DFT results

[DFT-r2SCAN] Zr-Ta-Al compound ZrTaAl6 (P4/mmm, no. 123) (remark: metallic, and in good metals electrons carry most of the heat): K/μ = 1.18, v_l = 6.98 km s⁻¹, shear wave velocity = 4.40 km s⁻¹, mean acoustic wave velocity = 4.84 km s⁻¹, Debye temp. = 566 K, glass limit of κ_lat = 1.4 W/m·K
[DFT-r2SCAN] francium thallium antimonide Fr2Tl3Sb (C2/c, no. 15): ρλ along the worst axis = 504 ×10⁻¹⁶ Ω m²
[r²SCAN+rVV10] EuLu2Po4 (P2/m, no. 10): unsigned on-site spin magnetic moment (Eu, w/ SOC) = 6.88 μ_B, total spin magnetization with SOC = 6.98 μB per formula unit
[DFT-r2SCAN] Sc5TaCo6 (Immm): bulk modulus K = 120 GPa
[DFT-r2SCAN] sodium neptunium titanium sulfide Na2NpTi2S6 (C2/m, no. 12): EFG V_zz (Na) = -0.40 ×10²¹ V/m², Na quadrupolar asymmetry parameter η_Q = 0.46, modulus of the sodium nuclear quadrupole coupling e²Qq/h = 1.00 MHz, highest Na NQR frequency = 0.520 MHz, EFG V_zz (Ti) = -3.52 ×10²¹ V/m², Ti quadrupolar asymmetry parameter η_Q = 0.05
[r²SCAN+U] barium yttrium molybdenum oxide Ba2YMoO6 (P21/c, no. 14): ρ_calc = 6.19 g/cm3
[DFT-r2SCAN] La-Pd-In compound LaPd9In2 (P4/mmm, no. 123): partial DOS of La 5d states at E_F per eV and La atom = 0.33, partial DOS of La 4f states at E_F per eV and La atom = 0.026, partial DOS of Pd 4d states at E_F per eV and Pd atom = 0.53, partial DOS of In 5s states at E_F per eV and In atom = 0.16, partial DOS of In 5p states at E_F per eV and In atom = 0.12
[DFT-r2SCAN] W-Ni-Rh compound WNi3Rh2 (Cmmm, no. 65): unsigned on-site spin magnetic moment (Ni, w/ SOC) = 0.16 μ_B, total spin magnetization with SOC = 0.62 μB per formula unit
[DFT-r2SCAN] Mo-Pt-Ga compound MoPt12Ga3 (P4/mmm, no. 123): mean atoms-in-molecules (AIM) charge on Mo = 1.31 e, mean atoms-in-molecules (AIM) charge on Pt = -0.35 e, mean atoms-in-molecules (AIM) charge on Ga = 0.97 e
[DFT-r2SCAN] La2YbPdPt2Sn3 (Amm2, no. 38): D(E_F) with spin-orbit interaction = 0.90 per eV per atom
[r²SCAN+rVV10] Ag(NH3)Br (P21/m): shear modulus μ = 7.7 GPa, Young's modulus (Y) = 20.5 GPa, ν = 0.33, ρ_calc = 4.24 g/cm3, modulus of hydrostatic compression = 19.5 GPa, universal anisotropic index = 0.87
[DFT-r2SCAN] LaRhIrSb2 (P4/nmm): plasma frequency = 3.44 eV, rms band velocity at the Fermi level = 4.08 ×10⁵ m/s, bulk resistivity × electron mean free path = 18.6 ×10⁻¹⁶ Ω m², lowest free-carrier plasma energy = 1.98 eV, maximum plasma frequency = 3.97 eV, product of resistivity and electron mean free path along the most favourable axis = 14.3 ×10⁻¹⁶ Ω m²